Computed values

Formula	Space group	System	Functional	Remark	Electron effective mass [electron masses]
TiSiC$_2$	P6$_3$mc	-	DFT-PBEsol	-	0.35
Hf$_3$ZrS$_3$Se$_5$	P3m1	(0001) plane strained biaxially by +3.6%	PBE+D3(BJ)	-	0.59
chalcopyrite MgSiP$_2$	I-42d	-	RPBE	-	0.36
ZrSiO$_4$	I-4m2	-	DFT (r2SCAN)	doubtful	1.14
TaNbN2	C2	-3.6% uniaxial strain along [100]	WC	doubtful: the gap is so narrow that the bands may be inverted	0.47
Rb$_2$CaH$_4$	I4/mmm	(110) plane strained biaxially by -2%	DFT (r2SCAN)	-	0.78
Na2Li3F5	I4/mmm	+3% biaxial strain in the (001) plane	DFT-PBE	-	0.75
CO2	P6222	-	DFT (r2SCAN)	-	1.24
Sr$_3$ZrSn$_2$O$_9$	Cmmm	(010) plane strained biaxially by +1%	SCAN	-	0.33
Hf2PbSiO8	I-4m2	-	DFT-PBEsol	-	0.58
SnPtS$_4$	C2/m	-	PBE+D3(BJ)	-	0.41
Ga8Te3Se3S2	Pm	+6.75% shear strain between [100] and [010]	PBE+D3(BJ)	-	0.13